Calculations on an isolated Al adatom at an Cu-alloyed A-type step edge on Al(111) (Cu in alternate edge sites) with transition-state theory on r2SCAN+rVV10 (remark: this method missed its lab check on barriers; the added element's arrangement is assumed) yield a hop frequency per pathway along the bottom of the step at 25 °C of 7800 s⁻¹, a hop frequency per pathway along the bottom of the step at 100 °C of 490000 s⁻¹, a hop frequency per pathway along the bottom of the step at 250 °C of 5.6e+07 s⁻¹ and a hop frequency per pathway along the bottom of the step at 400 °C of 7.8e+08 s⁻¹. With transition-state theory on RPBE with r2SCAN+rVV10's prefactor, we obtain for a single Zr adatom at an A step (with a square microfacet) of Ag(111) (remark: the same calculation in r2SCAN+rVV10 missed its lab check on barriers; the adatom is metastable, as it's lower once it enters or rearranges the surface; functionals disagree on its spin) a hop frequency per pathway along the bottom of the step at 25 °C of 3.4e+07 s⁻¹, a hop frequency per pathway along the bottom of the step at 100 °C of 3.2e+08 s⁻¹, a hop frequency per pathway along the bottom of the step at 250 °C of 4.2e+09 s⁻¹ and a hop frequency per pathway along the bottom of the step at 400 °C of 1.7e+10 s⁻¹.